Q: What does r2SCAN give for AgCa<sub>2</sub>O<sub>3</sub> (space group C2/c)?
A: The bulk modulus is 112 GPa.

Q: What does G₀W₀@r2SCAN (with r2SCAN's spin-orbit coupling added) give for BeCd<sub>2</sub>HgTe<sub>4</sub> (space group Pmm2)?
A: The calculated least direct gap by G0W0 with spin-orbit coupling is 1.35 eV and the calculated excess of the least direct gap over the band gap by G0W0 with spin-orbit coupling is 0.00 eV.

Q: What does r2SCAN give for GaAlF6 (space group R-3) (temperature: 300, grain: 20)?
A: The lattice thermal conductivity along c at 300 K by the Boltzmann equation in r2SCAN is 15.27 W/(m K).

Q: What does r2SCAN+rVV10 give for Bi<sub>2</sub>PtBa<sub>4</sub> (space group I-42d)?
A: The density is 7.07 g/cm³, the energy above competing phases is 58 meV/atom and the cohesive energy is 3.91 eV/atom.